Simulation summary

Yttrium replacing aluminum (Y_Al) in AlN (aluminum nitride) (charge +1, spin 1/2, about Cs symmetry, nucleus: Al with 4 N at 1.85 to 1.96 Å, 1.96 Å from the atom with the most spin) was studied in r²SCAN on HSE06 geometries, where its aluminum-27 nuclear quadrupole coupling eQV_zz/h equals 10.5 MHz and its Voronoi spin population of the atom equals -0.003 electrons.